First-principles data

formula & symmetry & system & theory & remark & result \\
\hline
As2 B7 Sb5 & #160 & - & r²SCAN & without LO-TO splitting & top optical phonon 665 cm-1 \\
Al1 Rh2 Si2 & #12 & - & r²SCAN & - & volume 14.4 Å³/atom \\
Ag1 Al6 Ca1 & #123 & - & HSE06 & - & density of states within about 0.2 eV of the Fermi level 0.196 states/eV per atom \\
SrCaAg2 & Amm2 & - & r²SCAN & - & density of states within about 0.2 eV of the Fermi level 0.582 states/eV per atom; mean Fermi velocity 5.449 10⁵ m/s; Drude plasma energy (mean over directions) 4.554 eV; resistivity times mean free path, ρλ (mean over directions) 15.60 10⁻¹⁶ Ω m² \\
Hf2 Mg3 Pd3 Ti1 Zr3 & #35 & - & PET-OMat-S (machine-learned potential) & - & transverse speed of sound in a polycrystal 2.129 km/s; elastic Debye temperature 262.0 K \\
Cd1 O1 S1 Zn1 & #129 & - & LDA & - & density of states within about 0.2 eV of the Fermi level 0.218 states/eV per atom \\
Ag1 In1 Sn1 & #46 & - & PET-OMat-S (machine-learned potential) & - & transverse speed of sound in a polycrystal 1.507 km/s; elastic Debye temperature 175.2 K \\
Al2B4N3P3 & C222 & -1.5% uniaxial strain along [100] & PET-OMat-S (machine-learned potential) & - & energy relative to the unstrained cell 2.285 meV/atom; uniaxial stress, positive in tension -4.705 GPa \\
Zn5S2SeTe2 & R3m & - & MACE-MPA-0+D3(BJ) (machine-learned potential) & - & shear modulus (Hill average) 20.75 GPa; Young's modulus (Hill average) 55.54 GPa; elastic constant C11 84.11 GPa; elastic constant C12 44.54 GPa; elastic constant C13 36.09 GPa; elastic constant C33 115.7 GPa \\
Al1 Cs2 F8 Ga1 & #139 & - & PBEsol & doubtful: the cell and its end members may not have kept one structure & energy of mixing from CsAlF4 and CsGaF4 in the P4/mmm structure 1.098 meV/atom \\
Ga3Al2N2Sb3 & I-4m2 & - & LDA & - & density of states within about 0.2 eV of the Fermi level 0.333 states/eV per atom \\
N5 Nb2 Ta2 Ti1 & #156 & - & r²SCAN & - & volume 10.6 Å³/atom \\